First-principles data

formula; symmetry; system; functional; result
rhombohedral B2AsSb; R3m, no. 160; neutral Sb vacancy defect (VSb), 28-atom supercell; revPBE; "net magnetic moment of the simulation cell (spin only) 1 Bohr magnetons; largest on-site spin moment 0.131 Bohr magnetons"
cubic NaAsF6 (sodium hexafluoroarsenate); Fm-3m, no. 225; (0 0 1)-oriented surface, 4.0 Å thick film; GGA-PBEsol; "average nearest-neighbor distance ⟨d_NN⟩ 1.826 Å; z_max − z_min of the slab's atomic positions 3.475 Å; minimum nearest-neighbour distance 1.737 Å"